Computed values

Task: estimate the DD-PBE0 on HSE06 geometries result for the (Mg_Al–Hf_Al) defect complex in theta-Al2O3 (charge -1, spin 1/2, on the Al site with 6 O at a mean 1.93 Å and the Al site with 6 O at a mean 1.93 Å, about C1 symmetry, nucleus: Hf with 6 O at 2.05 to 2.26 Å, part of the defect and with the most spin).
Answer: spin-up minus spin-down electron count in the atom's Voronoi cell 0.426 electrons

Q: What does B3LYP-D4/C-PCM with no outer waters give for the aqueous [Ce(C4H4O5)(H2O)6]⁺ ion (tricapped trigonal prismatic, doublet, ligand bound by 1 alcohol OH and 2 carboxyl O, protonated at coordinated alcohol O; ligand, in any protonation state: L-malate)?
A: The length of the shortest bond between Ce and a carboxyl O of the ligand is 2.446 Å, the max r(Ce–O) for bound carboxyl O is 2.473 Å, the Ce–OH bond length to the ligand's alcohol group is 2.593 Å, the length of the shortest Ce–OH₂ bond is 2.616 Å and the d_max(Ce–OH2) is 2.653 Å.